Simulation summary

- zirconium(IV) selenide (Fm-3m): GGA-PBE (remark: without LO-TO splitting) top zone-centre optical mode 150 cm-1